DFT results

Task: estimate the r²SCAN result for Y2NiRh (Fm-3m, no. 225).
Answer: total magnetic moment per atom 0.0 Bohr magnetons per atom

Measurements on Rb2Te (phase not stated) find a density of 3.62 g/cm³ (pycnometric).
Task: estimate the r²SCAN result for antifluorite Rb2Te (Fm-3m, no. 225).
Answer: ρ 3.17 g cm⁻³ and cohesive energy (E_coh) 2.46 eV/atom